First-principles data

AuSrSi (#194) was studied in HSE12, where its density of states within about 0.2 eV of the Fermi energy equals 0.543 states/eV per atom.

InTi3 (#139) was studied in hybrid DFT (HSE06) (remark: doubtful: it includes the strain energy of another functional's geometry), where its relative energy E_rel (reference: Pm-3m structure) equals -36.10 meV atom⁻¹.